Computed values

Task: estimate the hybrid DFT (HSE06) result for B on Si's site with added H near the interface of HfO2 on Si(001) (0.0 Å into the amorphous HfO2 from interface 1, the upper (001) face of Si against HfO2) (remark: one site in one model; includes a wider rearrangement of the stack; the passivant doesn't stay bonded at the defect; binding against interstitial H probably comes from the glass's unlike sites, not an attraction; not checked against measurements).
Answer: binding energy (positive if bound) relative to interstitial H 7.9 Å into the Si (Fermi level at mid-gap of Si) 2.00 eV